- AgCu₂NbSe₄ in P4̄2m: HSE06 computed band gap 2.0 eV
- Heusler Co2TiAl in Fm-3m: r2SCAN computed band gap 0.0 eV
- InGa₇Sb₈ in F4̄3m: HSE06 computed band gap 0.6 eV
- double perovskite neodymium magnesium titanate: r2SCAN (remark: 4f levels left out) computed band gap 3.9 eV
- vacancy-ordered double perovskite rubidium hexachloroplatinate: HSE06 computed band gap 3.4 eV
- KTaWO₆ in Ima2: HSE06 computed band gap 4.8 eV
- ZnInGaTe₄ in I4̄: HSE06 computed band gap 1.8 eV
- LiGdMo₂O₈ (lithium gadolinium molybdate) in I4̄: r2SCAN+U computed band gap 3.6 eV
- SiTe₂ (silicon ditelluride) in I4̄2d: HSE06+D3 computed band gap 1.2 eV
- ScHf2NbCo8 in R3m: PBEsol computed band gap 0.0 eV
- V₂O₃F₃ in P1: HSE06 computed band gap 2.2 eV
- K2CdGeTe4 in I-42m: HSE06 computed band gap 1.1 eV